DFT results

r2SCAN+rVV10 gives CePmO2I2 (space group No. 99) a Ce local moment (Pm 4f moments not included) of 0.93 Bohr magnetons.